First-principles data

When C15 HfMo2 (after r2SCAN structural relaxation) is calculated with HSE06 + Boltzmann transport with a constant mean free path (remark: not checked against measurements), the transverse orbital magnetoresistance Δρ/ρ (averaged over three axes, with field times mean free path at 100 T nm) is 0.53 %, the transverse orbital magnetoresistance Δρ/ρ (averaged over three axes, with field times mean free path at 1000 T nm) is 24 %, the longitudinal orbital magnetoresistance Δρ/ρ (averaged over three axes, with field times mean free path at 100 T nm) is 0.10 % and the longitudinal orbital magnetoresistance Δρ/ρ (averaged over three axes, with field times mean free path at 1000 T nm) is 3.5 %. We ran transition-state theory on ωB97M(2)//PBE0-D3(BJ) on the gas-phase reaction IrCp(CO)2 + NH3 → Ir(NH2)(CO)2 + CpH (remark: not checked against measurements; the saddle lies below the separated products; the barrier from the reactants' complex may be much higher) and found that its log10 of the rate per molecule in s⁻¹ under 100 Pa of the co-reactant (200 °C) is -12.4, its log10 of the rate per molecule in s⁻¹ under 100 Pa of the co-reactant (300 °C) is -9.9 and its log10 of the rate per molecule in s⁻¹ under 100 Pa of the co-reactant (400 °C) is -8.1. When an O atom (bonded to 2 In and 2 Zn at 2.03 to 2.19 Å) in low-density a-InGaZnO4 (ρ = 5.53 g/cm³) (non-defective cell, melt-quench realization 7) is calculated with r2SCAN (remark: such values missed their lab check; a learned potential made the glass), the quadrupole coupling C_Q of ¹⁷O is -3.66 MHz and the field-gradient asymmetry η is 0.70. We ran scalar-relativistic r2SCAN on the nickel–zirconium neutral-atom pair in isolation (lowest electronic state found, unrestricted calculation) (remark: spin-contaminated, so the true ground state's may differ) and found that its net number of unpaired spins (1.1 Å apart) is 2 and its net number of unpaired spins (1.2 Å apart) is 2. When the oxidative addition reaction RhCl(PF3)2 + CH3OH → RhH(CH3O)Cl(PF3)2 in the gas phase is calculated with ωB97X-D3(BJ), the activation entropy at 298 K and 1 bar (from separated reactants, singlet path) is -171.4 J/(mol K) and the zero-point contribution to the activation enthalpy (from separated reactants, singlet path) is -6.4 kJ/mol. When the F-vacancy pair (F_{C}–V_{C}) in 4H-SiC (4H polytype, charge +3, C1 symmetry, atom: the defect's F, with 2 Si as neighbours) is calculated with HSE06 at r2SCAN's lattice, the single-atom (Einstein) wavenumber (stiffest axis, with all other atoms held) is 315 cm-1. When the initial uptake of bis(ethylcyclopentadienyl)ruthenium after the inhibitor butanal (100 Pa; a layer with a one-molecule gap in each cell wherever it stays) on bare (100)-oriented TiN relative to amorphous Si3N4 with surface group densities of 4.3 nm⁻² for NH2 and 4.3 nm⁻² for NH (precursor partial pressure 10 Pa) is calculated with transition-state theory on optB88-vdW//r2SCAN+rVV10 (no better than guessing on published processes) (remark: r2SCAN+rVV10 missed its lab check on sticking probabilities; first steps on ideal surfaces, not a film's selectivity; one patch of a glass that a learned potential made; the slab has a lower form; this approach missed its lab check on selectivity; uptake on Si3N4 is rough; uptake on TiN(100) is rough), the log10 of the uptake rate on TiN(100) over that on Si3N4 (150 °C) is -0.9, the log10 of the uptake rate on TiN(100) over that on Si3N4 (250 °C) is -0.7 and the log10 of the uptake rate on TiN(100) over that on Si3N4 (350 °C) is -0.4. When SiMe3(NHSiMe3) adsorbed on Ir(111), with a quarter layer of O in fcc hollows (2×2) (molecular adsorption, coverage 0.98 nm⁻²) is calculated with rev-vdW-DF2 (remark: not checked against measurements), the adsorption energy (negative if bound) is -1.00 eV. We ran HSE06 (relaxed in HSE06) on an O vacancy in amorphous In-Ga oxide (In:Ga = 2:1) (remark: a learned potential made the glass; probably too shallow; leaves out levels buried in the valence band; some of its traps are shallow in r2SCAN, and may ionise in a larger cell) and found that its standard deviation over sites of the filled Kohn-Sham defect level (charge 0) is 0.32 eV. When a surface Al atom (bonded to 5 O; 0.6 Å below the adsorbate-free surface's top heavy atom) beside reacted Ta(NMe2)5 (split into C8H24N4Ta (on Al and O) and C2H6N (on Al)) on clean α-Al2O3(0001) (surface concentration Γ = 0.73 nm⁻²) is calculated with PBEsol ΔSCF on r2SCAN+rVV10 geometries (remark: its lab check passed, but had no case like this; its calibration, in a metal, may not carry over; other products may be lower), the core-level Al 2p3/2 binding energy (from the vacuum level of the adsorbate-free surface, calibrated to one measured line) is 78.01 eV. We ran r2SCAN ΔSCF on r2SCAN+rVV10 geometries on a Cl atom (in Cl3Ti; bonded to Ti) of the adsorbed product of the step TiCl4 → TiCl3* + Cl* on clean Rh(111) (surface concentration Γ = 1.01 nm⁻²) (remark: not checked against measurements; the product may have lower forms) and found that its core-level Cl 2p3/2 binding-energy shift (relative to Cl bonded to Ti in gaseous TiCl4, after adding the adsorbate-free surface's work function) is -2.90 eV, its initial-state part of the Cl 2p3/2 shift (relative to Cl bonded to Ti in gaseous TiCl4, after adding the adsorbate-free surface's work function) is -0.86 eV and its final-state (screening) part of the Cl 2p3/2 shift (relative to Cl bonded to Ti in gaseous TiCl4, after adding the adsorbate-free surface's work function) is -2.04 eV. We ran B2GP-PLYP-D3(BJ)//ωB97X-D3(BJ) on the gas-phase electron-impact dissociative ionization e + TiCl(NH2)3 → Ti(NH2)3⁺ + Cl + 2e (remark: not checked against measurements) and found that its thermochemical threshold energy at 0 K is 10.89 eV.